| crystal | space group | system | theory | lowest zone-center optical phonon frequency (negative if imaginary) [cm^-1] |
|---|---|---|---|---|
| HgZnSeS | Cc, monoclinic | -2.4% uniaxial strain along [010] | GGA-PBEsol | 32.16 |